Calculated properties

## MgAs₂S₆ [No. 12]
DFT (LDA) results
calculated energy band gap: 0.00 eV

## WMoRuPt [No. 47]
DFT-HSE06 results
calculated energy band gap: 0.00 eV

## Ta₂VCrCo₂ [No. 12]
DFT-HSE06 results
calculated energy band gap: 0.00 eV

## Bi₂Se₂ICl [No. 8]
DD-r2SCANH results
calculated energy band gap: 2.13 eV